| formula | symmetry | system | theory | remark | result |
|---|---|---|---|---|---|
| 4H-carborundum | P6₃mc, hexagonal | substitutional Cu on the C site (Cu_C), 2a site, 4-fold coordinated by Si, average neighbour distance 1.89 Å, at the chemical potentials giving the lowest formation energy, μ_Cu = -0.1 eV and μ_C = -0.59 eV referenced to the elements | r2SCAN with HSE06 band edges | an unsure finite-size correction; not checked against measurements | E_form at the VBM (q = +3) 1.68 eV; E_form at the VBM (q = -3) 15.64 eV |
| InAl7N8 | Cm | interstitial Cr, an ordered alloy, with chemical potentials relative to the elements of -1.55 eV for Cr | r2SCAN with HSE06 band edges | a lower state may be missing; an unsure finite-size correction; not checked against measurements | E_form at the VBM (q = +4) 0.07 eV; E_form at the VBM (q = +3) -0.56 eV; E_form at the VBM (q = +2) 1.61 eV; energy of defect formation with the Fermi level at the gap centre 6.15 eV |
| C | Fd-3m | Te on C's site, in the growth that favours it most, with chemical potentials relative to the elements of 0 eV for Te and 0.12 eV for C | r2SCAN with HSE06 band edges | not converged with the cell's size; not checked against measurements | E_form at the VBM (q = +1) 16.59 eV; E_form at the VBM (q = -1) 24.49 eV; E_form at the VBM (q = -2) 30.27 eV |
| wurtzite zinc monoxide | P6₃mc, hexagonal | substitutional Ge on the Zn site (Ge_Zn), dopant-favourable growth limit, (Δμ_Ge, Δμ_Zn) = (0, -0.42) eV with respect to the elements | r2SCAN with HSE06 band edges | not checked against measurements | E_form at the VBM (q = +2) -4.08 eV; energy of defect formation with the Fermi level at the gap centre -1.54 eV |
| monoclinic ZrO2 | P21/c | Ag on Zr's site, with the pure elements as reservoirs | DFT-HSE06 | a hybrid suits this metal reservoir poorly; not checked against measurements | E_form at the VBM (q = -3) 19.70 eV |
| wurtzite gallium mononitride | P6₃mc, hexagonal | substitutional Mo on the Ga site (Mo_Ga), dopant-favourable growth limit, (Δμ_Mo, Δμ_Ga) = (-0.16, -0.27) eV with respect to the elements | r2SCAN with HSE06 band edges | not checked against measurements | E_form at the VBM (q = +2) -1.27 eV; E_form at the VBM (q = +1) 0.13 eV; energy of defect formation with the Fermi level at the gap centre 1.74 eV |
| α-trisilicon tetranitride | - | substitutional Al on the Si site (Al_Si), substituting at Wyckoff site 6c with 4 N around it at a mean 1.73 Å, best-case growth environment for doping, Al at -2.23 eV and Si at -1.6 eV versus their elemental reservoirs | r2SCAN with HSE06 band edges | not checked against measurements | E_form at the VBM (q = -1) 3.12 eV; energy of defect formation with the Fermi level at the gap centre 0.06 eV |
| hafnon (hafnium(IV) silicate) | - | substitutional P on the Si site (P_Si), dopant-favourable growth limit, (Δμ_P, Δμ_Si) = (0, -2.22) eV with respect to the elements | r2SCAN with HSE06 band edges | not checked against measurements | E_form at the VBM (q = +1) -3.88 eV; E_form at the VBM (q = -1) 7.39 eV; energy of defect formation with the Fermi level at the gap centre -0.26 eV |
| HfZrO₄ (hafnium zirconate) | Cmmm, orthorhombic | substitutional Si on the Zr site (Si_Zr), dopant-favourable growth limit, (Δμ_Si, Δμ_Zr) = (-7.11, -9.04) eV with respect to the elements | r2SCAN with HSE06 band edges | the host itself is unstable; the chemical potentials are unsure; not checked against measurements | E_form at the VBM (q = +2) 1.21 eV; E_form at the VBM (q = 0) 2.30 eV; energy of defect formation with the Fermi level at the gap centre 2.30 eV |
| GeSi₃ | P-4m2, tetragonal | substitutional Sn on the Si site (Sn_Si), ordered alloy, Wyckoff position 2g with 2 Si and 2 Ge neighbors at an average distance of 2.38 Å, most favorable growth conditions for this defect, Δμ_Sn = 0 eV, Δμ_Si = 0 eV | r2SCAN with HSE06 band edges | not checked against measurements | E_form at the VBM (q = 0) 0.50 eV; energy of defect formation with the Fermi level at the gap centre 0.50 eV |
| gallium(III) antimonide-I | - | substitutional As on the Sb site (As_Sb), dopant-favourable growth limit, (Δμ_As, Δμ_Sb) = (-0.46, 0) eV with respect to the elements | r2SCAN+rVV10 with HSE06 band edges | an unsure finite-size correction; not checked against measurements | E_form at the VBM (q = 0) 0.20 eV; energy of defect formation with the Fermi level at the gap centre 0.20 eV |
| zinc blende indium monophosphide | - | substitutional Ni on the In site (Ni_In), dopant-favourable growth limit, (Δμ_Ni, Δμ_In) = (-0.65, -0.37) eV with respect to the elements | r2SCAN+rVV10 with HSE06 band edges | not checked against measurements | E_form at the VBM (q = 0) 2.05 eV; E_form at the VBM (q = -1) 2.66 eV; E_form at the VBM (q = -2) 4.07 eV; E_form at the VBM (q = -3) 6.09 eV; energy of defect formation with the Fermi level at the gap centre 1.95 eV |
| zinc-blende GaAs | F-43m | interstitial Pd, in the growth that favours it most, with chemical potentials relative to the elements of -0.62 eV for Pd | r2SCAN with HSE06 band edges | a lower state may be missing; not checked against measurements | E_form at the VBM (q = 0) 1.95 eV; energy of defect formation with the Fermi level at the gap centre 1.95 eV |
| hexagonal boron nitride | - | substitutional Nb on the B site (Nb_B), dopant-favourable growth limit, (Δμ_Nb, Δμ_B) = (-0.87, -0.86) eV with respect to the elements | r2SCAN+rVV10 with HSE06 band edges | not converged with the cell's size; not checked against measurements | E_form at the VBM (q = +1) 2.91 eV; E_form at the VBM (q = 0) 5.71 eV; E_form at the VBM (q = -1) 10.19 eV; E_form at the VBM (q = -2) 15.37 eV; energy of defect formation with the Fermi level at the gap centre 5.67 eV |
| zinc-blende CdS | F-43m | interstitial Ti, in the growth that favours it most, with chemical potentials relative to the elements of -1.74 eV for Ti | r2SCAN with HSE06 band edges | a lower state may be missing; not checked against measurements | E_form at the VBM (q = +2) -0.69 eV |
| 2H-MoSe2 | P63/mmc | Sn on Se's site, in the growth that favours it most, with chemical potentials relative to the elements of 0 eV for Sn and -1.13 eV for Se | r2SCAN+rVV10 with HSE06 band edges | the defect may not keep this charge in a larger cell; not checked against measurements | E_form at the VBM (q = +2) 2.14 eV |